Calculated properties

Cd7ZnTe8 [F-43m], (210) slab, terminated by 2 Te (out of 3 Te) over Cd3Zn, from the bulk band edges
functional: HSE
electron affinity χ: 4.5 eV

LiInP2O7 (lithium indium diphosphate) [P21], (001) slab, terminated by half a layer of O over PO, half a layer of O and O, from the bulk band edges
functional: r²SCAN
electron affinity χ: 5.4 eV

KSi2P3 [C2/c], (11-1) slab, terminated by 2 P over Si and 2 P, from the bulk band edges
functional: r²SCAN
electron affinity χ: 3.5 eV

SrZnV2O7 [P21/c], (10-1) slab, terminated by O over ZnO and VO, from the bulk band edges
functional: r²SCAN
electron affinity χ: 4.2 eV